DFT results

Crystal  System  Functional  Remark  log10 of the unblocked reaction probability per gas-surface encounter at 300 °C (no blocking by the layer)
*CH3OH → *CH2OH + *H on CO*-precovered Mo(321), 9.0 CO* nm⁻²  A = 1.11 nm²  harmonic transition-state theory on r2SCAN+rVV10//rev-vdW-DF2  the same calculation in rev-vdW-DF2 missed its lab check on clean surfaces' barriers; the layer has a lower arrangement that the search missed; the search may have missed a lower arrangement of the layer; any barrier to entering the layer is left out  -4.7
reaction Ru(dmpd)2* → Ru(dmpd)* + dmpd* on Ru(10-15) precovered with 1.2 dmpd per nm²  1.69 nm² cell, dmpd: 2,4-dimethylpentadienyl  harmonic transition-state theory on optB88-vdW//rev-vdW-DF2  the same calculation in rev-vdW-DF2 missed its lab check on clean surfaces' barriers; a lower path may have been missed; the saddle is mainly another motion than the bond's breaking; may be too fast, as any rise to the separated fragments isn't counted; DFT didn't follow the whole path  0.0